DFT results

hybrid DFT (HSE06) gives a Si vacancy near the interface of HfO2/SiO2 on Si (110) (0.6 Å into the Si from interface 4, the lower (110) face of Si against SiO2, at a site bonded to 1 O + 3 Si) (remark: one site in one model; a metastable level; includes a wider rearrangement of the stack; not converged with the cell's size; this method missed its lab check) a (+2/+1) charge transition level above the Si VBM of 0.32 eV, a trap depth below the Si conduction band, +2/+1 transition of 0.81 eV, a thermodynamic charge-state transition energy (+2/+1) measured from the valence band top of amorphous HfO2 of 2.90 eV, a trap depth below the conduction band of amorphous HfO2, +2/+1 transition of 2.65 eV, a thermodynamic charge-state transition energy (+2/+1) measured from the valence band top of amorphous SiO2 of 3.91 eV and a trap depth below the conduction band of amorphous SiO2, +2/+1 transition of 3.56 eV.
DFT (r2SCAN) predicts that B on Si's site with added H near the interface of SiO2 on Si(001) (model 2) (2.8 Å into the Si from interface 1) (remark: one site in one model; the same calculation in HSE06 missed its lab check) has a (0/-1) charge transition level above the Si VBM of 0.70 eV.